Computed values

We ran r²SCAN, from the optical spectrum on GeIn3O6 [Ia-3] and found that its intraband plasma frequency is 3.12 eV. When BaGa2Mg2N4 [Cm] is calculated with DFT-HSE06 (remark: without LO-TO splitting), the highest optical phonon frequency at Γ is 702 cm^-1. We ran r²SCAN+rVV10 with the gap of HSE06, with independent particles on BrNa3Te2 [R-3c] and found that its film k at 193 nm is 1.54 and its film n at 193 nm is 1.99. We ran r²SCAN+U on BaCu6O4 [I4122] and found that its formation energy from the elements is -0.99 eV per atom.